Simulation summary

At the r2SCAN+rVV10//rev-vdW-DF2 level, SiH2I adsorbed on Co/Si-terminated CoSi(100) precovered with 3.4 CH2CHCH2 per nm² (1.17 nm² cell) (remark: the same calculation in rev-vdW-DF2 missed its lab check on clean surfaces; the layer rearranges into a higher form than its reference, and a lower one may exist; the slab's lower magnetic state isn't used) shows a formation energy (against SiH4(g), HI(g) and H2(g)) of -2.52 eV and a change in adsorption energy from the clean surface (positive if weaker) of 0.50 eV. At the DFT (r2SCAN) level, a near-interface V_Ga at Al₂O₃/Ga-terminated GaAs(001) (9.0 Å into the GaAs from interface 2, the lower cation-terminated (001) face of GaAs against Al2O3, at a site bonded to 4 As, Fermi level at the VBM of GaAs, against α-Ga) (remark: one site in one model; the defect moves or rebonds away from this site; not converged with the cell's size; not checked against measurements) shows a formation energy (charge +1) of 3.45 eV and a formation energy (charge 0) of 4.09 eV. At the DFT (r2SCAN) level, Ga_Hf near the a-HfO₂/a-InGaZn₄O₇ interface (1.2 Å into the amorphous HfO2 from interface 2, at a site bonded to 6 O, Fermi level at the VBM of amorphous InGaZn4O7, against α-Ga and hcp Hf) (remark: one site in one model; not converged with the cell's size; not checked against measurements) shows a formation energy (charge -1) of 6.97 eV. At the rev-vdW-DF2 level, SiH2Cl adsorbed on Si-terminated CoSi2(111) precovered with 1.3 iPr-amd per nm² (1.49 nm² cell, iPr-amd: N,N'-diisopropylacetamidinate) (remark: this method missed its lab check on clean surfaces) shows a formation energy (against SiH4(g), HCl(g) and H2(g)) of -1.75 eV. According to r2SCAN+rVV10//rev-vdW-DF2, Ta(CH₃O)₅(NH) adsorbed on (101̄1)-oriented ε-TaN terminated by nitrogen atoms (remark: the same calculation in rev-vdW-DF2 missed its lab check) has a formation energy (against Ta(s), CH4(g), H2O(g), NH3(g) and H2(g)) of -3.53 eV. At the hybrid DFT (HSE06) level, C_i near the SiO₂/4H-SiC(11̄00) interface (5.1 Å into the amorphous SiO2 from interface 2, bonded to 1 O + 1 Si at charge +2, bonded to 1 O + 2 Si at charge -2, Fermi level at the VBM of 4H-SiC, against graphite) (remark: one site in one model; not checked against measurements) shows a formation energy (charge +1) of 2.83 eV. At the hybrid DFT (HSE06) level, interstitial F in amorphous In-Ga-Zn oxide (In:Ga:Zn = 3:1:1) (at a site where it rests at charge -1 as a fluoride ion, with F bonded to In at 2.11 Å, In at 2.24 Å, Fermi level at the conduction band minimum, against ½F2) (remark: a learned potential made the glass; not checked against measurements; one site in one model) shows a formation energy (charge -1) of -2.92 eV. At the hybrid DFT (HSE06) level, the V_O+H complex in a-InTaO with In:Ta = 5:1 (averaged over sites, EF = CBM, ½O₂ and ½H₂ references) (remark: a learned potential made the glass; not checked against measurements; single trapped electrons weren't searched, and may be lower in hybrids) shows a formation energy (charge +1) of 3.25 eV.